Calculated properties

FeIr₃ [#221], Au-for-Fe substitution, site fraction 1/8 | r2SCAN | density of electronic states g(E) within roughly 0.4 eV on either side of the Fermi level 0.953 states/eV per atom | spin polarization near the Fermi level 18.52 % | total magnetic moment per cell 26.26 Bohr magnetons | largest atomic spin magnetic moment 3.309 Bohr magnetons
Pd₉AuSn₂ [#123], neutral Au-on-Sn antisite, 24-site supercell | HSE06 | density of electronic states g(E) within roughly 0.4 eV on either side of the Fermi level 0.536 states/eV per atom
hexagonal GaTe [P63/mmc], In substituting for Te, 1 in 16 | rVV10 | density of electronic states g(E) within roughly 0.4 eV on either side of the Fermi level 0.155 states/eV per atom
La₄Te₇ [#35], Se-for-Te substitution (5-fold site), site fraction 1/21 | BEEF-vdW | density of electronic states g(E) within roughly 0.4 eV on either side of the Fermi level 0.190 states/eV per atom
MgCo2B2 [I4/mmm], Li substituting for Mg, 1 in 5 | GAM | density of electronic states g(E) within roughly 0.4 eV on either side of the Fermi level 0.522 states/eV per atom
Hf₃ZrC₂Te₂ [#156] | r²SCAN-L | density of electronic states g(E) within roughly 0.4 eV on either side of the Fermi level 0.244 states/eV per atom
TaMoC₂ [#174], neutral Mo-site vacancy (3-fold site), 36-site supercell | PBEsol | density of electronic states g(E) within roughly 0.4 eV on either side of the Fermi level 0.334 states/eV per atom
TaCrN [#157], O-for-N substitution (site 2 of 2), site fraction 1/9 | HSE06 | density of electronic states g(E) within roughly 0.4 eV on either side of the Fermi level 0.373 states/eV per atom
Hf2TaNb3N6 [P3m1], Ti substituting for Hf (site 1 of 2), 1 in 8 | HSE06 | density of electronic states g(E) within roughly 0.4 eV on either side of the Fermi level 0.178 states/eV per atom
La₆Ni₄N₆SbP₃ [#38] | r²SCAN+rVV10 | density of electronic states g(E) within roughly 0.4 eV on either side of the Fermi level 0.321 states/eV per atom
Sn₃InGe₁₁C₃ [#1], middle dopant pair | HSE06 | density of electronic states g(E) within roughly 0.4 eV on either side of the Fermi level 0.099 states/eV per atom
La3Pd5Si [C2/m], Pt substituting for Pd (12-fold site), 1 in 20 | MS-B86bl | density of electronic states g(E) within roughly 0.4 eV on either side of the Fermi level 0.510 states/eV per atom
Ba₄Mg₃Ag [#123], Pb-for-Mg substitution (14-fold site), site fraction 1/12 | LDA | density of electronic states g(E) within roughly 0.4 eV on either side of the Fermi level 0.848 states/eV per atom
MgIn2VO6 [R3], neutral V vacancy, 40-atom cell | PBEsol | density of electronic states g(E) within roughly 0.4 eV on either side of the Fermi level 0.345 states/eV per atom | spin polarization near the Fermi level -25.89 % | total magnetic moment per cell 0.997 Bohr magnetons | largest atomic spin magnetic moment 0.171 Bohr magnetons
UGa₃ [#221], neutral B in an interstitial position, 32-site supercell | LDA | density of electronic states g(E) within roughly 0.4 eV on either side of the Fermi level 1.300 states/eV per atom | total magnetic moment per cell 0.000 Bohr magnetons | largest atomic spin magnetic moment 1.729 Bohr magnetons
TaMoN [#129], Zr-for-Mo substitution, site fraction 1/8 | r2SCAN | density of electronic states g(E) within roughly 0.4 eV on either side of the Fermi level 0.304 states/eV per atom
CrSnO₂ [#166], S-for-O substitution, site fraction 1/14 | LDA | density of electronic states g(E) within roughly 0.4 eV on either side of the Fermi level 0.276 states/eV per atom | spin polarization near the Fermi level 52.56 % | total magnetic moment per cell 20.39 Bohr magnetons | largest atomic spin magnetic moment 2.825 Bohr magnetons
Ga₆NAs₄Sb [#8], neutral H in an interstitial position, 36-site supercell | r²SCAN+D3(BJ) | density of electronic states g(E) within roughly 0.4 eV on either side of the Fermi level 0.082 states/eV per atom
Cs₂Cd₂AsBi [#99], Al-for-Cd substitution, site fraction 1/8 | HSE06 | density of electronic states g(E) within roughly 0.4 eV on either side of the Fermi level 0.106 states/eV per atom
Hf₂Cr₃Si [#194] | r²SCAN+SOC | density of electronic states g(E) within roughly 0.4 eV on either side of the Fermi level 0.870 states/eV per atom
YCo4Ga8 [I4/mmm], neutral H interstitial, 26-atom cell | LDA | density of electronic states g(E) within roughly 0.4 eV on either side of the Fermi level 0.654 states/eV per atom
ZrVMoGe₂ [#26] | HSE06 | density of electronic states g(E) within roughly 0.4 eV on either side of the Fermi level 0.502 states/eV per atom | Hill-averaged shear modulus GH 94.19 GPa | Young's modulus E in the Hill approximation 239.7 GPa | frequency of the highest optical mode at Γ in the computed cell 314.4 cm-1 | mixing energy relative to V₂MoGe₂ and Zr₂MoGe₂ in the P4/mbm structure 77.98 meV per atom | isotropic Poisson ratio (VRH) 0.272
ZrSnS₃Se [#8], neutral Zr-site vacancy, 36-site supercell | rVV10 | density of electronic states g(E) within roughly 0.4 eV on either side of the Fermi level 0.222 states/eV per atom
Ba₂MgCu₂ [#127], neutral Ba-site vacancy, 40-site supercell | r2SCAN | density of electronic states g(E) within roughly 0.4 eV on either side of the Fermi level 0.637 states/eV per atom
NbSe₂ [#194], Pt-for-Nb substitution (site 2 of 2), site fraction 1/16 | HISS (remark: doubtful: the cells may differ in a second way, such as a distortion that only some of them made, so their differences needn't come from the stated change) | density of electronic states g(E) within roughly 0.4 eV on either side of the Fermi level 0.363 states/eV per atom
Ca₂IrRhZn₄ [#38] | optB88-vdW | density of electronic states g(E) within roughly 0.4 eV on either side of the Fermi level 0.437 states/eV per atom
Sc₂Au₂Zn₃ [#12] | PBEsol | density of electronic states g(E) within roughly 0.4 eV on either side of the Fermi level 0.530 states/eV per atom
BaPtAl₂ [#63] | r²SCAN+SOC | density of electronic states g(E) within roughly 0.4 eV on either side of the Fermi level 0.498 states/eV per atom
MgOsO₄ [#13] | SOGGA | density of electronic states g(E) within roughly 0.4 eV on either side of the Fermi level 0.590 states/eV per atom
Mg₅RhCu₄ [#123] | r²SCAN+SOC | density of electronic states g(E) within roughly 0.4 eV on either side of the Fermi level 0.295 states/eV per atom
MoIr₂Co [#38] | HSE03 | density of electronic states g(E) within roughly 0.4 eV on either side of the Fermi level 0.444 states/eV per atom | spin polarization near the Fermi level 20.27 % | largest atomic spin magnetic moment 2.061 Bohr magnetons
PdCuSn₄ [#69], neutral B in an interstitial position, 24-site supercell | PBEsol | density of electronic states g(E) within roughly 0.4 eV on either side of the Fermi level 0.414 states/eV per atom